Computed values

r2SCAN+rVV10 with HSE06 band edges run on SrCa8As6 (space group R-3, #148), Ca self-interstitial, defect formation energy minimized over growth conditions (remark: further charges may be stable) finished: formation energy with Fermi level in mid gap = 0.75 eV
r2SCAN+rVV10 with HSE06 band edges run on ZnTe (space group F-43m), Tb on Zn's site, in the growth that favours it most finished: formation energy with Fermi level in mid gap = 1.83 eV
r2SCAN with HSE06 band edges run on InAlP2 (space group I-42d), Al on In's site, in the growth that favours it most finished: formation energy with Fermi level in mid gap = 0.10 eV
r2SCAN+rVV10 with HSE06 band edges run on ZnSnSbAs (space group Cc, #9), Zn-site Pr, defect formation energy minimized over growth conditions finished: formation energy with Fermi level in mid gap = 2.42 eV
r2SCAN+rVV10 with HSE06 band edges run on KLi2AsSe4 (space group I-42m, #121), vacant K site, defect formation energy minimized over growth conditions (remark: further charges may be stable) finished: formation energy with Fermi level in mid gap = 1.09 eV
r2SCAN with HSE06 band edges run on Ba3SrSb2O9 (space group P-1, #2), Sr antisite on the Ba site, Wyckoff position 2i (0.01, 1.0, 0.25), at the chemical potential limit that most favours the defect finished: formation energy with Fermi level in mid gap = 0.04 eV
r2SCAN with HSE06 band edges run on strontium titanium trioxide (space group Imma, #74), O-site N, Wyckoff position 8g (0.25, 0.51, 0.25), chemical potential limit giving the lowest defect formation energy (remark: further charges may be stable; By its imaginary polar vibration the perfect crystal would distort at 0 K, and these numbers are for the undistorted form) finished: formation energy with Fermi level in mid gap = 1.85 eV
r2SCAN with HSE06 band edges run on SrSiN2 (space group P2_1/c, #14), N-site C, at (0.28, 0.73, 0.12), Wyckoff 4e, for the growth condition that minimizes the defect's E_f finished: formation energy with Fermi level in mid gap = 1.16 eV